Computed values

We ran HISS on a gallium vacancy near the interface of SiO2 with the two polar faces of Al0.25Ga0.75N (3.9 Å into the Al0.25Ga0.75N from interface 2 (N-face (000-1) Al0.25Ga0.75N against SiO2), site bonded to 4 N) (remark: one site in one model; shallow levels aren't counted; the defect moves or rebonds away from this site; includes a wider rearrangement of the stack) and found that its most stable defect charge state with the Fermi energy at the valence-band maximum of Al0.25Ga0.75N is 4 e and its thermodynamically stable charge state at EF = E_CBM in Al0.25Ga0.75N is -3 e.
When an In atom (bonded to 6 O; 3.82 Å from the defect) at an O vacancy (charge +2; the missing O was bonded to 3 In and 1 Ga; nearest metals In at 2.3 Å, Ga at 2.4 Å, In at 2.6 Å, In at 2.8 Å and In at 3.8 Å) in non-crystalline In-Ga oxide of metal composition In:Ga = 1:1 is calculated with r2SCAN meta-GGA (remark: not checked against measurements; a learned potential made the glass; without the cell's charged background, about 0.2 eV higher per unit of positive charge; with the core hole its sign may differ), the initial-state In 1s binding energy relative to the average for indium in the defect-free film is 0.04 eV and the change in the atom's initial-state In 1s binding energy on introducing the defect is 0.06 eV.